CGe₃Hf₄ in #221 was studied in GGA-PBEsol (remark: doubtful: the cell and its end members may not have kept one structure), where its energy of mixing from HfC and HfGe in the Fm-3m structure equals 318.2 meV/atom.